## ZrNb<sub>3</sub>N<sub>3</sub> (Pm-3m, #221), spin-orbit: if heavy
isotropic Eliashberg theory in r2SCAN results
T<sub>c</sub> from the isotropic Eliashberg equations using r2SCAN with any SOC correction applied: 9.7 K

## CsSbTe<sub>2</sub>Se<sub>2</sub> (P-1, #2)
r2SCAN+rVV10 results
average volume per atom: 36.8 Å³ per atom

## Na<sub>4</sub>WO<sub>5</sub> (P-1, #2)
r2SCAN results
mass per unit volume: 4.78 g cm⁻³
decomposition energy (negative if stable): 26 meV per atom
energy of cohesion: 4.80 eV/atom

## NiAs-type magnesium polonide (21-30) surface
r2SCAN+rVV10 results
surface energy per unit area: 0.50 J/m²

## Mo7Re4RuAl2 (P4/mmm)
r2SCAN results
average volume per atom: 15.0 Å³ per atom

## Li<sub>2</sub>Hf<sub>3</sub>N<sub>4</sub> (R-3m, #166)
r2SCAN results
E<sub>f</sub>: -1.58 eV/atom

## Cs3TlSiTe4 (P-43n)
r2SCAN+rVV10 results
E<sub>f</sub>: -0.83 eV/atom

## Na<sub>2</sub>MgSiS<sub>4</sub> (I-42m, #121)
r2SCAN+rVV10 results
modulus of rigidity (G): 17 GPa
Young's modulus E: 44 GPa

## tetragonal tungsten monoboride (105) surface
r2SCAN results
workfunction: 4.96 eV

## K<sub>2</sub>MgAu<sub>2</sub> (Immm, #71)
r2SCAN+rVV10 results
E<sub>f</sub>: -0.25 eV/atom

## Be<sub>2</sub>TeSe (P-4m2, #115)
HSEsol results
total magnetic moment per atom: 0.00 Bohr magnetons per atom

## AlSb7O19 (C2)
r2SCAN results
E<sub>f</sub>: -1.60 eV/atom

## InAl<sub>4</sub>N<sub>5</sub> (I-4m2, #119)
r2SCAN results
total magnetic moment per atom: 0.00 Bohr magnetons per atom

## SiB<sub>2</sub>O<sub>5</sub> (Pbam, #55)
r2SCAN results
E<sub>f</sub>: -2.58 eV/atom

## V<sub>3</sub>B<sub>4</sub> (P4<sub>2</sub>/nmc, #137)
r2SCAN results
calculated bandgap: 0.00 eV

## HgZnSe2 (I-42d)
HSE06 results
calculated bandgap: 1.00 eV